Calculated properties

alpha-Ge, P interstitial defect by HSE06 => minimum P–Ge interatomic distance in charge state +1 2.21 Å, minimum P–Ge interatomic distance in charge state 0 2.21 Å, minimum P–Ge interatomic distance in charge state -1 2.19 Å